freestanding (100)-oriented ZrO2 thin film 4 cation layers thick, cut from the ferroelectric orthorhombic Pca2_1 phase, P ∥ c, 2 H2O(ads) per face, 26 Å² cell; r²SCAN+rVV10 (remark: this method missed its lab check); surface energy (mean of both faces, relative to the crystal and free H2O at 0 K): -0.09 J/m²; energy change from the bare film (per H2O taken up, negative if favorable): -1.790 eV
free-standing (001) slab of monoclinic (P21/c) Hf0.5Zr0.5O2 with 2 cation layers, alternating Hf/Zr atomic layers, clean surfaces; PBEsol on r²SCAN+rVV10 geometries (remark: not checked against measurements; it may have no barrier to the lower form; only metastable); surface energy (mean of both faces): 1.81 J/m²; energy relative to the bulk monoclinic (P21/c) phase: 1503.0 meV per cation; magnitude of the difference between its faces' vacuum levels: 0.12 eV
Pbcn HfO2 (100) slab in vacuum (5 cation layers), pristine surface, indexed using lattice parameters 4.9, 5.7 and 5.2 Å; r²SCAN+rVV10 (remark: not checked against measurements); surface energy (mean of both faces): 2.35 J/m²; energy relative to the bulk monoclinic (P21/c) phase: 990.4 meV per cation; energy of the crystal that it was cut from relative to the bulk monoclinic (P21/c) phase: 120.4 meV per cation; magnitude of the difference between its faces' vacuum levels: 0.00 eV